A sheet of TaWS2Se2 (+0.8% uniaxial strain in its plane, at right angles to a shortest lattice vector) was studied in PBE (remark: doubtful), where its WF equals 5.53 eV. Within r2SCAN, hexagonal ordered Hf₀.₅Zr₀.₅ [P6̄m2, #187] ((0001) biaxial strain, ε∥ = +3%, ε⊥ = 0) is found to have an electronic DOS in a window of about ±0.2 eV centered on the Fermi energy of 0.765 states/eV per atom, a strain energy of 29.25 meV per atom and an average in-plane stress (tensile positive) of 6.536 GPa. Within PBEsol, orthorhombic CoLi₂Cl₄ [Cmmm, #65] (+1.6% uniaxial strain parallel to [100]) is found to have a V/N of 18.4 A^3/atom. tetragonal NiPd₂Si₆ [I4/mmm, #139] was studied in PBE, where its formation energy per atom equals -0.24 eV atom⁻¹. BiAs [P63mc] was studied in PET-MAD-S 1.6 (machine-learned potential), where its formation energy per atom equals 0.19 eV atom⁻¹. trigonal NbSrSbS₆ [P312, #149] (+3% uniaxial strain parallel to [0001]) was studied in PBEsol (remark: doubtful), where its electronic DOS in a window of about ±0.2 eV centered on the Fermi energy equals 0.104 states/eV per atom. Within PBE, monoclinic BAl₃N₂P₂ [Pm, #6] is found to have a computed energy gap of 0.61 eV. Co2NBr [P3m1] was studied in PBEsol (remark: doubtful), where its electronic DOS in a window of about ±0.2 eV centered on the Fermi energy equals 1.023 states/eV per atom, its average vF equals 1.667 10⁵ m/s, its DOS spin polarization near EF equals -17.27 % and its largest local spin magnetic moment μ_spin equals 1.389 μB. Ag3Sb [Pmm2] was studied in r2SCAN (remark: doubtful: it includes the strain energy of another functional's geometry), where its energy relative to the Pmmn phase equals 67.39 meV per atom. Within LDA, monoclinic W₃Nb₂C₂N₃ [Pm, #6] (+2% biaxial strain parallel to (010)) is found to have an a-axis lattice constant of 5.124 Å, a b of 2.796 Å, a unit-cell parameter c of 7.824 Å, a volumetric mass density of 12.59 g/cc, an average distance from each atom to its closest neighbor of 2.193 Å and a shortest N nearest-neighbour distance of 2.172 Å. Within RPBE, rhombohedral Zn₃CdMgTe₅ [R3m, #160] is found to have an electron effective mass of 0.12 m₀. orthorhombic NbVTaCN₂ [Amm2, #38] (+1.5% biaxial strain parallel to (010)) was studied in r2SCAN, where its a-axis lattice constant equals 5.734 Å, its b equals 8.940 Å, its unit-cell parameter c equals 5.193 Å, its volumetric mass density equals 9.104 g/cc, its average distance from each atom to its closest neighbor equals 2.072 Å and its shortest Ta nearest-neighbour distance equals 2.174 Å. Within PBEsol, rock-salt TiN [Fm-3m] (+1.5% uniaxial strain along [110]) (remark: without LO-TO splitting) is found to have a highest Γ-point phonon frequency of 538 cm⁻¹. When unstrained CdS (P63mc) is measured, the hole mass is 0.8 m_e (300 K) and the Young's modulus is 41 GPa (polycrystal, 298 K). When unstrained CdS (hexagonal, P63mc) is measured, the shear modulus is 15 GPa (293 K, polycrystal average from single-crystal data), the C11 is 81 GPa (single crystal) and the C12 is 52.12 GPa (single crystal). hexagonal cadmium sulfide (CdS) [P6₃mc, #186] (same cell size and shape as CdSe) was studied in PBEsol, where its reciprocal of the direction-averaged inverse hole effective mass equals 0.292 m₀, its Voigt–Reuss–Hill shear modulus equals 19.38 GPa, its polycrystalline Young's modulus (Hill) equals 48.34 GPa, its single-crystal elastic constant C11 equals 59.48 GPa and its single-crystal elastic constant C12 equals 20.90 GPa. CoIr2Si6 [P-3m1] (on the lattice of CoNi2Si6) was studied in PBE, where its electronic DOS in a window of about ±0.2 eV centered on the Fermi energy equals 0.279 states/eV per atom. rhombohedral Cu₂Ag₂Co [R3m, #160] (+0.5% biaxial strain parallel to (0001)) was studied in EAM (force field), where its V/N equals 14.3 A^3/atom. gallium nitride (GaN) (+3% biaxial strain parallel to (0001)) was studied in SevenNet-l3i5 (machine-learned potential), where its strain energy equals 24.58 meV per atom and its average in-plane stress (tensile positive) equals 10.62 GPa. Within Tersoff (force field), lonsdaleite germanium (external pressure of 4.5 GPa) is found to have a minimum optical phonon frequency ω_min at the Γ point (imaginary modes negative) of 112.0 cm⁻¹. aluminum nitride (AlN) (+2.4% shear deformation between [0001] and [112̄0]) was studied in MEAM (force field), where its strain energy equals 1.290 meV per atom and its stress in shear equals 1.644 GPa. Within MACE-MPA-0 (machine-learned potential), orthorhombic AlGa₆Sb₇ [Imm2, #44] is found to have a V/N of 29.8 A^3/atom. cubic copper(II) selenide (CuSe) [F4̄3m, #216] was studied in SevenNet-0 (machine-learned potential), where its Voigt–Reuss–Hill shear modulus equals 14.48 GPa, its polycrystalline Young's modulus (Hill) equals 40.69 GPa, its single-crystal elastic constant C11 equals 83.55 GPa, its single-crystal elastic constant C12 equals 65.52 GPa, its single-crystal elastic constant C44 equals 19.90 GPa and its ν (Hill average) equals 0.405. monoclinic Co₄ZrSrGe₄ [C2/m, #12] (+1.5% biaxial strain parallel to (010)) was studied in PBEsol, where its a-axis lattice constant equals 10.98 Å, its b equals 3.848 Å, its unit-cell parameter c equals 7.907 Å, its volumetric mass density equals 7.501 g/cc, its average distance from each atom to its closest neighbor equals 2.436 Å and its shortest Ge nearest-neighbour distance equals 2.277 Å. Within LDA, tetragonal ScYAs₂ [P4/mmm, #123] is found to have a minimum optical phonon frequency ω_min at the Γ point (imaginary modes negative) of 100.9 cm⁻¹. rhombohedral FeCr₃Si₄ [R3, #146] (+3.6% biaxial strain parallel to (0001)) was studied in PBE, where its net magnetic moment μ equals 0.37 μ_B/atom. Within PBEsol, rhombohedral zinc germanium nitride (ZnGeN₂) [R3m, #160] (-1% uniaxial strain parallel to [0001]) is found to have a strain energy of 1.078 meV per atom and a uniaxial stress (+ tensile, − compressive) of -2.857 GPa. RbGeBrI2 [Cm] (+2.4% uniaxial strain along [001]) was studied in PBE0, where its computed energy gap equals 2.16 eV. L21 SnCo₂Ti was studied in PET-OMat-S (machine-learned potential), where its Voigt–Reuss–Hill shear modulus equals 90.30 GPa, its polycrystalline Young's modulus (Hill) equals 227.2 GPa, its single-crystal elastic constant C11 equals 260.2 GPa, its single-crystal elastic constant C12 equals 104.3 GPa, its single-crystal elastic constant C44 equals 99.62 GPa and its ν (Hill average) equals 0.258. An isolated sheet of molybdenum trioxide (MoO₃) was studied in revTPSS, where its ionisation energy equals 8.53 eV. rhombohedral ordered Hf₀.₈Zr₀.₂C [R3̄m, #166] (-1.5% biaxial strain parallel to (0001)) was studied in PBEsol, where its electronic DOS in a window of about ±0.2 eV centered on the Fermi energy equals 0.145 states/eV per atom, its strain energy equals 9.703 meV per atom and its average in-plane stress (tensile positive) equals -8.486 GPa. Within PBE+D3(BJ), trigonal GaInNSb [P3m1, #156] is found to have a formation energy per atom of 0.11 eV atom⁻¹. tetragonal ordered Sn₀.₇₅Si₀.₂₅ [P4̄m2, #115] (-4.5% biaxial strain parallel to (100)) was studied in PET-OMAD-S (machine-learned potential), where its strain energy equals 31.13 meV per atom and its average in-plane stress (tensile positive) equals -3.415 GPa. ZrTiC2 [R-3m] was studied in PBEsol, where its volumetric mass density equals 5.971 g/cc, its average distance from each atom to its closest neighbor equals 2.223 Å, its a-axis lattice constant equals 3.184 Å, its unit-cell parameter c equals 15.50 Å and its shortest interatomic distance involving Ti equals 2.199 Å.